DFT-r2SCAN gives In5AsSb4 (R3m, no. 160) (+3% biaxial strain in the (0001) plane) (remark: doubtful: the gap is so narrow that the bands may be crossed or inverted) a calculated smallest direct gap of 0.173 eV. DFT-r2SCAN predicts that KAg2AsO4 (I222, no. 23) has a transverse speed of sound in a polycrystal of 1.996 km/s and an elastic Debye temperature of 268.6 K. PET-OMat-S (machine-learned potential) predicts that AuAg2Sn4 (C2/m, no. 12) has an energy of formation of -0.06 eV/atom. DFT-r2SCAN predicts that Sc5Co (C2/m, no. 12) (-0.5% biaxial strain in the (001) plane) has a density of states within about 0.2 eV of the Fermi level of 1.209 states/eV per atom, an energy relative to the unstrained cell of 0.559 meV/atom and a mean in-plane stress, positive in tension of -0.685 GPa. PBEsol+SOC gives Ir3Rh2 (I4/mmm) a density of states within about 0.2 eV of the Fermi level of 1.092 states/eV per atom. PET-OMAD-S (machine-learned potential) predicts that ZnIn4As4S (R3m, no. 160) has an energy of formation of -0.27 eV/atom. DFT (LDA) gives Zn2SnHfO6 (R3, no. 146) (remark: doubtful) a hole mass (harmonic mean over directions) of 4.666 m_e. DFT-PBEsol predicts that NaNi2In2 (C2/m, no. 12) (on the lattice of SrNi2In2) has a bulk modulus of 41 GPa. PET-MAD-S 1.6 (machine-learned potential) gives K2MgBr2Cl2 (I4/mmm, no. 139) a volume of 29.0 Å³/atom. DFT-HSE06 gives ZnS (P63mc) (at 2.5 GPa) a calculated band gap of 3.55 eV. Experimentally, ZnS (phase not stated) at ambient pressure has a band gap of 3.8 eV (direct). r2SCAN+D3(BJ) gives CF2OS (P2_1/c, no. 14) (remark: doubtful) a hole mass (harmonic mean over directions) of 3.483 m_e. MACE-MPA-0+D3(BJ) (machine-learned potential) gives HfZr3S6Se2 (R-3m, no. 166) a shear modulus (Hill average) of 28.55 GPa, a Young's modulus (Hill average) of 71.67 GPa, an elastic constant C11 of 83.37 GPa, an elastic constant C12 of 27.26 GPa, an elastic constant C13 of 29.43 GPa and an elastic constant C33 of 101.9 GPa. DFT-r2SCAN predicts that PbSb2O6 (P-31m) has an energy of formation of -1.63 eV/atom. DFT (LDA) predicts that SrCaAu2Pb2 (P-3m1, no. 164) has a density of states within about 0.2 eV of the Fermi level of 0.316 states/eV per atom. r2SCAN+D3(BJ) predicts that C4H12Br6O4Ta2 (P-1) (at 1.5 GPa) (remark: doubtful) has a hole mass (harmonic mean over directions) of 3.376 m_e. rVV10 gives C11H6ClO3P (P-1, no. 2) (at 4.5 GPa) a lowest optical phonon at the zone centre (negative if imaginary) of 57.80 cm⁻¹.